## hexagonal Na₃As(0001) covered by cubic RuAl(111)
r2SCAN+rVV10 results
shortest distance across the interface: 2.37 Å
potential step due to the interface dipole: 3.00 eV